When the etch step (*N)SiF3 + HF(g) + H2O(g) → *NH + H2O(g) + SiF4(g) (HF breaking the last Si-N back bond, with H2O as the proton's relay; once the site has reacted with 2 HF; the site also has a dative bond to *NH2) on β-Si3N4(10-10) with 4.5 NH2 and 4.5 NH per nm² (1.32 nm² cell) is calculated with rev-vdW-DF2//r²SCAN+rVV10 (remark: not checked against measurements), the E_coads (both molecules before reaction, negative when bound) is -1.48 eV, the reaction energy from separated reactants to separated products is -0.38 eV, the adsorbed product complex energy with respect to the isolated reactants is -1.80 eV and the energy required to desorb both gaseous products is 1.43 eV.